| Formula | Symmetry | System | Functional | Remark | Result |
|---|---|---|---|---|---|
| La5Ru2(1 0 0) surface | #15 | top layer La, then Ru | r2SCAN meta-GGA | - | tensile surface stress averaged over directions 0.3 N/m |
| CdSe2Zn(0 1 5) surface | #62 | top layer Zn, then Se | r²SCAN+rVV10 | - | outer atoms move out from slab middle (Zn) -0.52 Å |
| double perovskite LiO6OsSm2(0 1 1) surface | - | top layer half a layer of Li, then O, from the bulk band edges | r2SCAN meta-GGA | 4f levels left out | ionization energy 3.85 eV |
| brownmillerite In2O5Sr2 | #46 | neutral Sr vacancy, Sr-rich | r2SCAN meta-GGA | - | unrelaxed formation energy 9.41 eV |
| RhTe2Y6(0 0 1) surface | #62 | top layer Te, then Y and Y | r²SCAN+rVV10 | - | surface energy 1.00 J/m2 |
| ClO3SeTm(0 0 1) surface | #62 | top layer Cl, then O, from the bulk band edges | HSE06 hybrid DFT | 4f levels left out | electron affinity 2.50 eV |
| MgRh3Al2 | P4/mmm | (100) surface, ending in half a plane of MgAl2 over 3 Rh | r2SCAN meta-GGA | - | tensile surface stress averaged over directions 1.2 N/m |
| HfO4Si | #141 | complex of a Si-on-Hf antisite defect and Ti substituting for Hf | HSE06 hybrid DFT | Si_Hf–Ti_Hf(-4) may not be converged | binding energy (positive if they attract) (Fermi level at the conduction band's bottom) -0.54 eV |